{"formula": "α-cristobalite SiO2(101) with 4.9 single silanols per nm²", "case": "reaction O-Pd(acac)* + H2 → O-PdH* + Hacac (co-reactant's ligand exchange; following O-H* + Pd(acac)2 → O-Pd(acac)* + Hacac; the grafted Pd is bonded to one O and one OH of the surface), 1.63 nm² cell", "xc": "transition-state theory on r2SCAN+rVV10", "remark": "this method missed its lab check on barriers; the products lie above the transition state", "common logarithm of the reaction rate in s⁻¹ per open site under 1 Torr of reactant gas at 100 °C": -10.6, "common logarithm of the reaction rate in s⁻¹ per open site under 1 Torr of reactant gas at 200 °C": -7.6, "common logarithm of the reaction rate in s⁻¹ per open site under 1 Torr of reactant gas at 300 °C": -5.6, "common logarithm of the reaction rate in s⁻¹ per open site under 1 Torr of reactant gas at 400 °C": -4.1}